HSE06 gives Au₃Pd₃Mg in P6₃/m a DOS within ~0.4 eV of E_F of 0.229 states/eV per atom. LDA+U+SOC predicts that CmCdO₂ in P4/mmm (remark: doubtful) has a DOS within ~0.4 eV of E_F of 0.272 states/eV per atom. HSE06 predicts that a neutral native scandium interstitial in SnFe₂ScO₆ in R3 (supercell size: 40 atoms) (remark: doubtful: the run may have ended in a false, metastable or unconverged electronic or spin state) has a DOS within ~0.4 eV of E_F of 0.108 states/eV per atom, a spin polarization around the Fermi energy of -81.39 % and a maximum local spin moment of 3.732 μB. PBEsol gives cobalt substituting for gallium (site 2 of 3) in Ga₃In₃N₄As₂ in P3m1 (1 out of 9) a DOS within ~0.4 eV of E_F of 0.214 states/eV per atom, a spin polarization around the Fermi energy of -29.10 %, a total spin magnetic moment of the cell of 2.886 μB and a maximum local spin moment of 2.230 μB. LDA gives Sn substituting for Mg in Mg3La4 in Cmmm (1 in 12) a DOS within ~0.4 eV of E_F of 1.309 states/eV per atom. r2SCAN+rVV10 predicts that Al₂PdPt₈ in P-1 has a DOS within ~0.4 eV of E_F of 0.660 states/eV per atom. mBEEF predicts that NbMoAg2Al4 in Pmm2 has a DOS within ~0.4 eV of E_F of 0.648 states/eV per atom. PBEsol predicts that a neutral tin vacancy in SnAu₂Ti in P4/mmm (supercell size: 32 atoms) has a DOS within ~0.4 eV of E_F of 0.831 states/eV per atom. rSCAN gives platinum substituting for nickel in delta-Ni₂Al₃ (1 out of 12) a DOS within ~0.4 eV of E_F of 0.268 states/eV per atom. AM05 gives Ru substituting for Ir in Sc2Ir in Fd-3m (1 in 8) a DOS within ~0.4 eV of E_F of 0.826 states/eV per atom. r2SCAN predicts that strontium substituting for yttrium in YLaGe₃ in C2/c (1 out of 6) has a DOS within ~0.4 eV of E_F of 0.481 states/eV per atom. HSE06 gives AuPdCa₂ in Cmmm a DOS within ~0.4 eV of E_F of 0.378 states/eV per atom, a shear modulus (VRH average) of 23.34 GPa, a Hill-averaged Young's modulus of 60.71 GPa, a C11 of 82.25 GPa, a C12 of 39.10 GPa and a C13 of 33.47 GPa. HISS gives palladium substituting for ruthenium in skutterudite Ru₄NdSb₁₂ (with 25% palladium) a DOS within ~0.4 eV of E_F of 0.043 states/eV per atom, a spin polarization around the Fermi energy of 20.30 %, a total spin magnetic moment of the cell of 4 μB and a maximum local spin moment of 3.902 μB. HSE06 gives hafnium substituting for indium (6-fold site) in In₃Pt₂ in P-3m1 (1 out of 18) a DOS within ~0.4 eV of E_F of 0.233 states/eV per atom. HSE06 gives neutral rhenium on the lithium site in LiNbO3-type ReLiO₃ (supercell size: 40 atoms) a DOS within ~0.4 eV of E_F of 0.341 states/eV per atom. WC gives chlorine substituting for tellurium (site 3 of 3) in AlAg₂Te₃ in Cc (1 out of 18) a DOS within ~0.4 eV of E_F of 0.450 states/eV per atom. MS1 gives Sn₅Ag in Fmmm a DOS within ~0.4 eV of E_F of 0.428 states/eV per atom. PBEsol gives a neutral nickel vacancy (site 1 of 3) in Ni₇Ti in P-6m2 (supercell size: 24 atoms) a DOS within ~0.4 eV of E_F of 1.316 states/eV per atom, a spin polarization around the Fermi energy of -26.96 %, a total spin magnetic moment of the cell of 4.674 μB and a maximum local spin moment of 0.420 μB. TM predicts that a neutral iridium vacancy in In₅Ir in I4/mcm (supercell size: 24 atoms) has a DOS within ~0.4 eV of E_F of 0.390 states/eV per atom. r2SCAN gives niobium substituting for zirconium in Zn₃Zr in P6₃/mmc (1 out of 6) a DOS within ~0.4 eV of E_F of 0.371 states/eV per atom. r2SCAN gives sodium substituting for silicon in Ti₃C₂Si MAX phase (1 out of 8) a DOS within ~0.4 eV of E_F of 0.360 states/eV per atom. vdW-DF predicts that antimony substituting for germanium (site 1 of 2) in InCuGe₂O₆ in R3 (1 out of 8) has a DOS within ~0.4 eV of E_F of 0.244 states/eV per atom. r2SCAN gives a neutral Pd vacancy in Sc4Pd2NiZn in R-3m (32-atom cell) a DOS within ~0.4 eV of E_F of 0.688 states/eV per atom. PBEsol predicts that CaNiGa6 in P4/mmm (remark: doubtful: the average over energy may be far from the value at the Fermi level itself, and can even change the other way) has a DOS within ~0.4 eV of E_F of 0.278 states/eV per atom. HSE06 gives a neutral Cu-on-Pd antisite in LaPdCuZn in R3m (32-atom cell) a DOS within ~0.4 eV of E_F of 0.506 states/eV per atom. PBEsol+SOC predicts that gadolinium substituting for indium in rock-salt indium monoselenide (1 out of 16) has a DOS within ~0.4 eV of E_F of 0.502 states/eV per atom, a total spin magnetic moment of the cell of 6.925 μB, a maximum local spin moment of 6.676 μB and a largest single-atom μ_orb (magnitude) of 0.144 μB. r2SCAN+D3(BJ)-ATM gives L12 Pd₃Y in Pm-3m a DOS within ~0.4 eV of E_F of 0.529 states/eV per atom. HSEsol predicts that alpha′-Ag3In in Pm-3m has a DOS within ~0.4 eV of E_F of 0.251 states/eV per atom. mBEEF predicts that MgCuIn4 in I4/mcm has a DOS within ~0.4 eV of E_F of 0.293 states/eV per atom. PBEsol predicts that MoHf₂₀Ge₁₁ in Amm2 has a DOS within ~0.4 eV of E_F of 0.578 states/eV per atom. PBEsol gives a neutral zirconium vacancy in RhZrMg₂ in C2/m (supercell size: 32 atoms) a DOS within ~0.4 eV of E_F of 0.606 states/eV per atom. vdW-DF-cx predicts that barium substituting for hafnium (15-fold site) in Hf₅Si₃ in P-31m (1 out of 30) has a DOS within ~0.4 eV of E_F of 0.537 states/eV per atom.